First-principles data

compound, method, remark, adsorbate net charge from Bader charge analysis [e], adsorption-induced work function change at a coverage of one adsorbate per 1.29 nm² [eV], maximum harmonic vibrational wavenumber of the adsorbate [cm⁻¹]
Pt(PF3)2(ads) on Pt(111), rev-vdW-DF2, "some starts fell apart, so it may be short-lived", 0.21, -0.37, 870